Crystal; Space group; System; Functional; Remark; Result
HfMoP; P-62m; r2SCAN-optimized geometry; HSE06 + Boltzmann transport with a constant relaxation time; "the same calculation in r2SCAN missed its lab check on Hall coefficients for a constant mean free path; the mean Hall coefficient's sign depends on the scattering that is assumed; so anisotropic that a polycrystal's value can lie far from the mean"; "ordinary Hall effect (OHE) coefficient in a weak a-axis magnetic field at 295 K (negative for electrons) 2.85 ×10⁻¹⁰ m³/C; low-field ordinary RH (295 K, H ∥ c) -11.0 ×10⁻¹⁰ m³/C; 295 K ordinary Hall coeff. (low field, avg. over directions, − for electrons, + for holes) -1.76 ×10⁻¹⁰ m³/C"
La11Ni4In9; Cmmm; DFT-r2SCAN optimised structure, c0 < a0 < b0; r2SCAN + Boltzmann transport with a constant relaxation time; "this method missed its lab check on Hall coefficients for a constant mean free path; the mean Hall coefficient's sign depends on the scattering that is assumed; may not be converged; so anisotropic that a polycrystal's value can lie far from the mean"; "ordinary Hall effect (OHE) coefficient in a weak a-axis magnetic field at 295 K (negative for electrons) -6.99 ×10⁻¹⁰ m³/C; ordinary Hall coefficient for B ∥ b and ωcτ ≪ 1 at 295 K (RH < 0 for electrons) -6.99 ×10⁻¹⁰ m³/C; low-field ordinary RH (295 K, H ∥ c) -23.1 ×10⁻¹⁰ m³/C; 295 K ordinary Hall coeff. (low field, avg. over directions, − for electrons, + for holes) -12.4 ×10⁻¹⁰ m³/C"
SrZn2; Imma; crystal structure from r2SCAN, cell edges a, c, b in order of increasing length; LAK + Boltzmann transport with a constant mean free path; "the same calculation in r2SCAN missed its lab check; a component's sign depends on the scattering that is assumed"; "ordinary Hall effect (OHE) coefficient in a weak a-axis magnetic field at 295 K (negative for electrons) -2.66 ×10⁻¹⁰ m³/C; ordinary Hall coefficient for B ∥ b and ωcτ ≪ 1 at 295 K (RH < 0 for electrons) -0.753 ×10⁻¹⁰ m³/C; low-field ordinary RH (295 K, H ∥ c) 3.26 ×10⁻¹⁰ m³/C; 295 K ordinary Hall coeff. (low field, avg. over directions, − for electrons, + for holes) -0.052 ×10⁻¹⁰ m³/C"
Lu2Ni12As7; P-6; r2SCAN structure; HSE06 + Boltzmann transport with a constant relaxation time; "the same calculation in r2SCAN missed its lab check on Hall coefficients for a constant mean free path; so anisotropic that a polycrystal's value can lie far from the mean"; "ordinary Hall effect (OHE) coefficient in a weak a-axis magnetic field at 295 K (negative for electrons) 2.97 ×10⁻¹⁰ m³/C; low-field ordinary RH (295 K, H ∥ c) 0.384 ×10⁻¹⁰ m³/C; 295 K ordinary Hall coeff. (low field, avg. over directions, − for electrons, + for holes) 2.11 ×10⁻¹⁰ m³/C"
SnTaS2; P6_3/mmc; r2SCAN-optimized geometry; HSE06 + Boltzmann transport with a constant relaxation time; "the same calculation in r2SCAN missed its lab check on Hall coefficients for a constant mean free path; may not be converged; so anisotropic that a polycrystal's value can lie far from the mean"; "ordinary Hall effect (OHE) coefficient in a weak a-axis magnetic field at 295 K (negative for electrons) 2.74 ×10⁻¹⁰ m³/C; low-field ordinary RH (295 K, H ∥ c) 0.399 ×10⁻¹⁰ m³/C; 295 K ordinary Hall coeff. (low field, avg. over directions, − for electrons, + for holes) 1.96 ×10⁻¹⁰ m³/C"
MgOs3B4; Cmcm; crystal structure from r2SCAN, cell edges a, c, b in order of increasing length; HSE06 + Boltzmann transport with a constant mean free path; "the same calculation in r2SCAN missed its lab check; so anisotropic that a polycrystal's value can lie far from the mean"; "ordinary Hall effect (OHE) coefficient in a weak a-axis magnetic field at 295 K (negative for electrons) -2.37 ×10⁻¹⁰ m³/C; ordinary Hall coefficient for B ∥ b and ωcτ ≪ 1 at 295 K (RH < 0 for electrons) 2.00 ×10⁻¹⁰ m³/C; low-field ordinary RH (295 K, H ∥ c) -0.253 ×10⁻¹⁰ m³/C; 295 K ordinary Hall coeff. (low field, avg. over directions, − for electrons, + for holes) -0.209 ×10⁻¹⁰ m³/C"
MAX-phase Nb2GaC; -; r2SCAN-optimized geometry; PBEsol + Boltzmann transport with a constant mean free path; "the same calculation in r2SCAN missed its lab check; a component's sign depends on the scattering that is assumed; so anisotropic that a polycrystal's value can lie far from the mean"; "ordinary Hall effect (OHE) coefficient in a weak a-axis magnetic field at 295 K (negative for electrons) -1.52 ×10⁻¹⁰ m³/C; low-field ordinary RH (295 K, H ∥ c) 1.01 ×10⁻¹⁰ m³/C; 295 K ordinary Hall coeff. (low field, avg. over directions, − for electrons, + for holes) -0.677 ×10⁻¹⁰ m³/C"
LaCu2Ge2; I4/mmm; r2SCAN structure; r2SCAN + Boltzmann transport with a constant mean free path; this method missed its lab check; "ordinary Hall effect (OHE) coefficient in a weak a-axis magnetic field at 295 K (negative for electrons) 4.63 ×10⁻¹⁰ m³/C; low-field ordinary RH (295 K, H ∥ c) 1.32 ×10⁻¹⁰ m³/C; 295 K ordinary Hall coeff. (low field, avg. over directions, − for electrons, + for holes) 3.53 ×10⁻¹⁰ m³/C"
CsCl-type SrCd; -; r2SCAN-optimized geometry; r2SCAN + Boltzmann transport with a constant relaxation time; this method missed its lab check on Hall coefficients for a constant mean free path; ordinary RH at 295 K (low-field limit, negative if electron-like) 0.409 ×10⁻¹⁰ m³/C
HfIrGe; Pnma; r2SCAN-optimized geometry with lattice parameters b < a < c; r2SCAN + Boltzmann transport with a constant relaxation time; "this method missed its lab check on Hall coefficients for a constant mean free path; the mean Hall coefficient's sign depends on the scattering that is assumed"; "ordinary Hall effect (OHE) coefficient in a weak a-axis magnetic field at 295 K (negative for electrons) 0.151 ×10⁻¹⁰ m³/C; ordinary Hall coefficient for B ∥ b and ωcτ ≪ 1 at 295 K (RH < 0 for electrons) 1.16 ×10⁻¹⁰ m³/C; low-field ordinary RH (295 K, H ∥ c) 0.449 ×10⁻¹⁰ m³/C; 295 K ordinary Hall coeff. (low field, avg. over directions, − for electrons, + for holes) 0.585 ×10⁻¹⁰ m³/C"
Cu3Au-type TiPt3; -; r2SCAN-optimized geometry; LAK + Boltzmann transport with a constant mean free path; "the same calculation in r2SCAN missed its lab check; the mean Hall coefficient's sign depends on the scattering that is assumed; may not be converged"; ordinary RH at 295 K (low-field limit, negative if electron-like) -0.268 ×10⁻¹⁰ m³/C
ScBe5; P6/mmm; r2SCAN-optimized geometry; LAK + Boltzmann transport with a constant relaxation time; the same calculation in r2SCAN missed its lab check on Hall coefficients for a constant mean free path; "ordinary Hall effect (OHE) coefficient in a weak a-axis magnetic field at 295 K (negative for electrons) 2.12 ×10⁻¹⁰ m³/C; low-field ordinary RH (295 K, H ∥ c) 0.806 ×10⁻¹⁰ m³/C; 295 K ordinary Hall coeff. (low field, avg. over directions, − for electrons, + for holes) 1.68 ×10⁻¹⁰ m³/C"